{"compound": "Hf₃Ba₅Sb₂O₁₅", "space_group": "P4/nmm", "system": "non-spin-polarized", "method": "r²SCAN", "V/N [Å^3/atom]": 14.9}